Compound, Symmetry, System, Functional, Remark, Result
Cu1 Ga1 Mg3 Y3 Zn1, No. 143, "neutral Y monovacancy, 27 atoms per supercell", hybrid DFT (HSE06), -, electronic density of states near the Fermi level (within about 0.4 eV) 0.606 states/eV per atom
Ag1 Mg5 Zn2, No. 69, "neutral Mg monovacancy (14-fold site), 32 atoms per supercell", DFT (r2SCAN), -, electronic density of states near the Fermi level (within about 0.4 eV) 0.305 states/eV per atom
Fr2RbSb, P63/mmc, "Bi substituting for Sb, 1 in 8", DFT-PBEsol, -, electronic density of states near the Fermi level (within about 0.4 eV) 0.690 states/eV per atom
Al1 Cu5 Hg2, No. 69, -, LDA+SOC, -, electronic density of states near the Fermi level (within about 0.4 eV) 0.239 states/eV per atom
Ca1 Mg1 O8 Y2, No. 8, -, DFT-PBEsol, "doubtful: the average over energy may be far from the value at the Fermi level itself, and can even change the other way", electronic density of states near the Fermi level (within about 0.4 eV) 0.743 states/eV per atom
C6 Ti5 Zr1, No. 123, -, SOGGA, -, electronic density of states near the Fermi level (within about 0.4 eV) 0.166 states/eV per atom
SrPuO4, R-3m, "neutral Pu-on-Sr antisite, 24-atom cell", N12, doubtful, electronic density of states near the Fermi level (within about 0.4 eV) 0.716 states/eV per atom; spin polarization near EF 100 %
Sb3 Ti2 Zn1, No. 115, "Au replacing Zn, substitution level 1/4", MS-B86bl, -, electronic density of states near the Fermi level (within about 0.4 eV) 0.650 states/eV per atom
Hf1 Ru3 Sc2, No. 123, "neutral antisite Sc on the Hf sublattice, 24 atoms per supercell", DFT (r2SCAN), -, electronic density of states near the Fermi level (within about 0.4 eV) 0.715 states/eV per atom
Nb3 Ru5 Ta2, No. 10, -, DFT (r2SCAN), -, electronic density of states near the Fermi level (within about 0.4 eV) 0.558 states/eV per atom
S2 Sm1 Tl1, No. 166, -, DFT (r2SCAN), -, electronic density of states near the Fermi level (within about 0.4 eV) 0.613 states/eV per atom; spin polarization near EF 84.25 %; largest atomic spin magnetic moment 5.183 Bohr magnetons
TiSi4TaC6, P3m1, -, optB88-vdW, -, electronic density of states near the Fermi level (within about 0.4 eV) 0.179 states/eV per atom